Calculated properties

[HISS + one-dimensional multiphonon theory with HSE06 coupling] m-HfO2, substitutional Co on the Hf site, total magnetization (μB): 4 for q = -1, 3 for q = -2 (remark: the host also self-traps holes; from an extrapolated curve; other routes probably dominate; depends on where the coupling is taken; such values missed their lab check badly, and real capture can be far faster): hole trapping cross-section at 300 K, direct multiphonon mechanism, trap charge -2 before capture = 8.9e-19 cm²